Simulation summary

[r2SCAN+rVV10] Ag2PS3 in P312: net magnetic moment μ = 0.00 Bohr magnetons per atom
[G₀W₀@r2SCAN] zinc-blende AlP, start: r²SCAN: lowest direct r2SCAN+G0W0 bandgap = 4.50 eV, energy of the minimum direct gap above Eg in r²SCAN-based G₀W₀ = 1.77 eV [observed: smallest direct gap = 3.62 eV (zincblende, 298 K)]